DFT results

Crystal, Case, Theory, Remark, Result
an O vacancy near the interface of nitrided SiO2 on the polar faces of 4H-SiC, "5.6 Å into the amorphous SiO2 from interface 1, the Si face, (0001), of 4H-SiC against nitrided SiO2, total charge +1, reaction: Si-H-Si → Si-Si + H on a nearby anion", HSE06 + transition-state theory with a kT/h prefactor, one path at one site in one model; not checked against measurements, "log10 kf (kf in s⁻¹, ZPE-corrected) at 125 °C -18.5; log10 kf (kf in s⁻¹, ZPE-corrected) at 400 °C -5.5; log10 kr (s⁻¹, ZPE-corrected, T = 125 °C) -11.9; log10 kr (s⁻¹, ZPE-corrected, T = 400 °C) -1.5"
"threefold-coordinated Si atom with one dangling bond and three O neighbours, near the interface between SiO2 and Si0.75Ge0.25(110) strained to the Si lattice", "4.3 Å into the amorphous SiO2 from interface 2, total charge 0, reaction: Si-F + H2O → Si-OH + HF", HSE06 + transition-state theory with a kT/h prefactor, one path at one site in one model; not checked against measurements, "log10 kf (kf in s⁻¹, ZPE-corrected) at 125 °C -1.5; log10 kf (kf in s⁻¹, ZPE-corrected) at 400 °C 4.6; log10 kr (s⁻¹, ZPE-corrected, T = 125 °C) 4.4; log10 kr (s⁻¹, ZPE-corrected, T = 400 °C) 8.1"
"threefold-coordinated Si atom bonded to one Ge, one O and one Si near the interface of SiO2 with Si0.5Ge0.5(001) pseudomorphically strained to Si", "0.7 Å into the Si0.5Ge0.5 from interface 2, total charge 0, reaction: Si-H → H in one of that atom's back bonds", HISS + transition-state theory with a kT/h prefactor, one path at one site in one model; the same calculation in HSE06 missed its lab check, "log10 kf (kf in s⁻¹, ZPE-corrected) at 125 °C -13.8; log10 kf (kf in s⁻¹, ZPE-corrected) at 400 °C -2.7"
O_3≡Si• defect near the SiO2/Si(001) interface (model 4), "3.3 Å into the amorphous SiO2 from interface 1, total charge 0, reaction: Si• + HF → Si-F + H", r2SCAN + transition-state theory with a kT/h prefactor, "one path at one site in one model; the released atom ends up bonded, not free; the reactants have a lower arrangement; not checked against measurements", "log10 kf (kf in s⁻¹, ZPE-corrected) at 125 °C 6.4; log10 kf (kf in s⁻¹, ZPE-corrected) at 400 °C 9.3"
•Ge≡Ge3 defect near the GeO2/Ge(001) interface, "1.5 Å into the Ge from interface 2, total charge 0, reaction: Ge-H + HF → Ge-F + H2", r2SCAN+rVV10 + transition-state theory with a kT/h prefactor, one path at one site in one model; the reactants have a lower arrangement; not checked against measurements, "log10 kf (kf in s⁻¹, ZPE-corrected) at 125 °C -7.1; log10 kf (kf in s⁻¹, ZPE-corrected) at 400 °C 1.3"
regular Si-O bond near the interface of HfSiO4 on Si(001), "0.1 Å into the Si from interface 1, the upper (001) face of Si against HfSiO4, total charge 0, reaction: Si-O + HF → Si-F + H-O", r2SCAN+rVV10 + transition-state theory with a kT/h prefactor, one path at one site in one model; not checked against measurements, "log10 kf (kf in s⁻¹, ZPE-corrected) at 125 °C -8.1; log10 kf (kf in s⁻¹, ZPE-corrected) at 400 °C 0.7"
"O vacancy near the SiO2/GaN interface, polar faces of GaN", "1.2 Å into the amorphous SiO2 from interface 1, the Ga face, (0001), of GaN against SiO2, total charge +2, reaction: H in the O vacancy + H on a nearby anion → the vacancy + H2", r2SCAN + transition-state theory with a kT/h prefactor, one path at one site in one model; an end point may not be fully relaxed; not checked against measurements, "log10 kf (kf in s⁻¹, ZPE-corrected) at 125 °C 7.8; log10 kf (kf in s⁻¹, ZPE-corrected) at 400 °C 10.1; log10 kr (s⁻¹, ZPE-corrected, T = 125 °C) 3.3; log10 kr (s⁻¹, ZPE-corrected, T = 400 °C) 7.5"